1. hexagonal lanthanum oxide, hydrogen interstitial neighboring aluminum substituting for lanthanum, in the q = +1 charge state: r²SCAN Bader charge of O (one atom 1.5 Å from the defect's centre) -1.53 e, Bader charge of O (one atom 1.6 Å from the defect's centre) -1.53 e, Bader charge of O (one atom 2.2 Å from the defect's centre) -1.41 e, Bader charge of O (one atom 2.7 Å from the defect's centre) -1.53 e, Bader charge of O (one atom 2.8 Å from the defect's centre) -1.49 e, Bader charge of La (mean over 2 atoms 3.2 Å from the defect's centre) 2.10 e
2. MgO (Fm-3m), Al on Mg's site next to Na on Mg's site, charge 0, atom: O with 1 Al at 1.94 Å, 4 Mg at 2.02 to 2.27 Å and 1 Na at 2.22 Å, 1.9 Å from the defect: r²SCAN Bader charge of O (ground state) -1.67 e, change in the Bader charge of O (from the perfect crystal) 0.00 e